Calculated properties

MACE-MPA-0 (machine-learned potential) gives NiVO3 [No. 63] a lowest optical phonon frequency at Γ (imaginary shown as negative) of 71.61 cm-1.